ZnVF4 (space group I41md), start: r²SCAN
functional: spin-polarised G0W0 from r2SCAN
margin from the conduction edge up to the lowest empty d level by G0W0 from r2SCAN: 2.65 eV

FeTaO4 (space group I41md), start: r²SCAN
functional: spin-polarised G0W0 from r2SCAN
margin from the conduction edge up to the lowest empty d level by G0W0 from r2SCAN: 0.00 eV

cubic F6 Fe1 Rb3 (space group Fm-3m, No. 225)
functional: spin-polarised G0W0 from r2SCAN
margin from the conduction edge up to the lowest empty d level by G0W0 from r2SCAN: 0.00 eV

monoclinic K1 Ni1 O2 (space group C2/m, No. 12), start: r²SCAN
functional: spin-polarised G0W0 from r2SCAN
margin from the conduction edge up to the lowest empty d level by G0W0 from r2SCAN: 0.00 eV

monoclinic Cd2 Mn3 O8 (space group C2/m, No. 12)
functional: spin-polarised G0W0 from r2SCAN
margin from the conduction edge up to the lowest empty d level by G0W0 from r2SCAN: 0.00 eV